Calculated properties

At the G0W0@ωB97X-D3(BJ)//ωB97X-D3(BJ) level, gaseous HfCl4(PH3) (name: tetrachloro(phosphine)hafnium) (remark: not checked against measurements) shows a binding energy of occupied level 7 (counted from the highest, with levels of like energy grouped) of 13.1 eV, a binding energy of occupied level 8 (counted from the highest, with levels of like energy grouped) of 13.2 eV, a binding energy of occupied level 9 (counted from the highest, with levels of like energy grouped) of 14.1 eV, a binding energy of occupied level 10 (counted from the highest, with levels of like energy grouped) of 15.3 eV, a binding energy of occupied level 11 (counted from the highest, with levels of like energy grouped) of 22.4 eV and a binding energy of occupied level 12 (counted from the highest, with levels of like energy grouped) of 24.4 eV.
At the G0W0@ωB97X-D3(BJ)//ωB97X-D3(BJ) level, gaseous GeCl3(StBu) (name: (tert-butanethiolato)trichlorogermane) shows a binding energy of occupied level 7 (counted from the highest, with levels of like energy grouped) of 14.2 eV, a binding energy of occupied level 8 (counted from the highest, with levels of like energy grouped) of 14.5 eV, a binding energy of occupied level 9 (counted from the highest, with levels of like energy grouped) of 15.8 eV, a binding energy of occupied level 10 (counted from the highest, with levels of like energy grouped) of 16.1 eV, a binding energy of occupied level 11 (counted from the highest, with levels of like energy grouped) of 17.5 eV and a binding energy of occupied level 12 (counted from the highest, with levels of like energy grouped) of 18.8 eV.
According to G0W0@ωB97X-D3(BJ)//ωB97X-D3(BJ), gaseous ScH(tBu)2 (name: bis(tert-butyl)hydridoscandium) (remark: not checked against measurements) has a binding energy of occupied level 7 (counted from the highest, with levels of like energy grouped) of 13.9 eV, a binding energy of occupied level 8 (counted from the highest, with levels of like energy grouped) of 14.0 eV, a binding energy of occupied level 9 (counted from the highest, with levels of like energy grouped) of 14.8 eV, a binding energy of occupied level 10 (counted from the highest, with levels of like energy grouped) of 15.2 eV, a binding energy of occupied level 11 (counted from the highest, with levels of like energy grouped) of 15.5 eV and a binding energy of occupied level 12 (counted from the highest, with levels of like energy grouped) of 17.8 eV.
At the G0W0@ωB97X-D3(BJ)//ωB97X-D3(BJ) level, gaseous Nb(NtBu)(OH)2 (name: (tert-butylimido)dihydroxoniobium) (remark: not checked against measurements) shows a binding energy of occupied level 7 (counted from the highest, with levels of like energy grouped) of 12.1 eV, a binding energy of occupied level 8 (counted from the highest, with levels of like energy grouped) of 12.2 eV, a binding energy of occupied level 9 (counted from the highest, with levels of like energy grouped) of 12.9 eV, a binding energy of occupied level 10 (counted from the highest, with levels of like energy grouped) of 13.1 eV, a binding energy of occupied level 11 (counted from the highest, with levels of like energy grouped) of 13.8 eV and a binding energy of occupied level 12 (counted from the highest, with levels of like energy grouped) of 15.1 eV.